[r²SCAN, from the Fermi surface] ZrFeCo (Imma, #74): mean plasma frequency = 3.49 eV
[r²SCAN+rVV10, from the Fermi surface] CaIn5N2 (P-3m1): mean plasma frequency = 4.43 eV
[r²SCAN+rVV10, from the Fermi surface] α-ThSi2-type lanthanum digermanide: mean plasma frequency = 4.35 eV
[r²SCAN, from the Fermi surface] Nb2Al (I4/mmm, #139): mean plasma frequency = 3.92 eV
[r²SCAN, from the Fermi surface] D024 HfPt3 (P63/mmc, #194): mean plasma frequency = 2.07 eV
[r²SCAN, from the Fermi surface] Y2MgGe2 (P4/mbm): mean plasma frequency = 2.62 eV
[PBEsol, from the Fermi surface] Y2Mo3Sn4 (Immm): mean plasma frequency = 2.85 eV
[r²SCAN+rVV10, from the Fermi surface] LaYSiI2 (C2/m, #12): mean plasma frequency = 1.86 eV
[r²SCAN, from the Fermi surface] CaAu2Zn3 (P6/mmm, #191): mean plasma frequency = 6.45 eV
[r²SCAN, from the Fermi surface] KMnSe2 (I-4m2, #119): mean plasma frequency = 2.41 eV
[r²SCAN, from the Fermi surface] CaRh2P2 (I4/mmm, #139): mean plasma frequency = 2.98 eV
[r²SCAN, from the Fermi surface] VW2B4 (Immm): mean plasma frequency = 5.78 eV